Calculated properties

Calculations on the (0001) face of Ga₃Ni₄Mn [R-3m] (top layer Ni, then Ga and, on the other side, top layer Ga, then Ni) with r2SCAN yield an average surface energy of 1.55 J m⁻² and a mean surface stress (fxx + fyy)/2 (tension positive) of 1.4 N/m.

Calculations on the (131) surface of Zr3NiPt2ZnAl2 [Amm2] (ending in NiAl over Zr and, on the other side, ending in 2 Pt over 2 Zr) with r2SCAN yield an average surface energy of 1.80 J m⁻² and a mean surface stress (fxx + fyy)/2 (tension positive) of 1.7 N/m.

With r2SCAN, we obtain for the (110) face of RhMgSr₂O₆ [I4/m] (top layer O, then MgRhO₂ and, on the other side, top layer Sr₂O₂, then O) an average surface energy of 1.22 J m⁻², an occupied surface-state energy referenced to the valence band top of 0.27 eV and a mean surface stress (fxx + fyy)/2 (tension positive) of 1.6 N/m.

With r2SCAN, we obtain for the (110) face of Sc₁₁Si₁₀ [I4/mmm] (top layer Sc₄Si₈, then Si and, on the other side, top layer Si, then 4 Sc) an average surface energy of 1.59 J m⁻² and a mean surface stress (fxx + fyy)/2 (tension positive) of 1.0 N/m.

Calculations on the (100) face of spinel Sc₂MnSe₄ (top layer half a layer of Mn, then Sc₂Se₄) with r2SCAN yield an average surface energy of 0.52 J m⁻², an occupied surface-state energy referenced to the valence band top of 0.17 eV and a mean surface stress (fxx + fyy)/2 (tension positive) of 0.7 N/m.

With r2SCAN, we obtain for the (001) face of Cr₂ThGe₂ [I4/mmm] (top layer Th, then Ge and, on the other side, top layer Ge, then 2 Cr) an average surface energy of 1.88 J m⁻² and a mean surface stress (fxx + fyy)/2 (tension positive) of -0.1 N/m.

Calculations on the (211) face of Ag₃AsO₄ (silver arsenate) [P-43n] (top layer 2 O, then Ag and, on the other side, top layer O, then Ag) with r2SCAN yield an average surface energy of 0.54 J m⁻² and a mean surface stress (fxx + fyy)/2 (tension positive) of 0.0 N/m.

With r2SCAN, we obtain for the (102) face of NiMn₂VP₂ [Pmc2₁] (top layer P, then V and, on the other side, top layer P, then Mn) an average surface energy of 1.37 J m⁻² and a mean surface stress (fxx + fyy)/2 (tension positive) of 1.2 N/m.

With r2SCAN, we obtain for the (010) surface of Mn5Ge [Cmmm] (ending in Ge over Mn and, on the other side, ending in 2 Mn over 2 Mn and Mn) an average surface energy of 1.58 J m⁻² and a mean surface stress (fxx + fyy)/2 (tension positive) of -0.2 N/m.

With r2SCAN, we obtain for the (112) face of SnIn₂PdBa [I4mm] (top layer Pd, then BaIn₂ and, on the other side, top layer Sn, then BaIn₂) an average surface energy of 0.67 J m⁻² and a mean surface stress (fxx + fyy)/2 (tension positive) of 0.5 N/m.

With r2SCAN, we obtain for the (101) face of AlZn₃Pt₄ [I4/mmm] (top layer half a layer of Pt, then Zn and Pt and, on the other side, top layer half a layer of Pt, then Zn, Pt and Al) an average surface energy of 1.84 J m⁻² and a mean surface stress (fxx + fyy)/2 (tension positive) of 2.7 N/m.

Calculations on the (10-11) face of TaTiGeC [P6₃mc] (top layer Ta, then C and, on the other side, top layer Ge, then Ta and C) with r2SCAN yield an average surface energy of 2.06 J m⁻² and a mean surface stress (fxx + fyy)/2 (tension positive) of 3.1 N/m.